First-principles data

Q: What does r2SCAN+rVV10 give for Rb2SiTe3 in C2/m?
A: The density ρ is 4.01 g/cm^3, the energy above the convex hull of competing phases is 10 meV per atom and the atomisation energy per atom is 3.12 eV atom⁻¹.

Q: What does r2SCAN+rVV10 give for Mg4Hg3F12 in R3?
A: The density ρ is 5.32 g/cm^3, the energy above the convex hull of competing phases is 98 meV per atom and the atomisation energy per atom is 3.96 eV atom⁻¹.